Calculated properties

Task: estimate the r2SCAN on HSE06 geometries result for As on Al's site in α-Al2O3 [R-3c] (charge -3, spin 1/2, about C1 symmetry, nucleus: Al with 6 O at 1.83 to 1.98 Å, 4.56 Å from the atom with the most spin) (remark: this charge is never the stable one).
Answer: quadrupole coupling constant CQ(²⁷Al) -2.98 MHz and net unpaired spin inside the atomic Voronoi polyhedron 0.006 electrons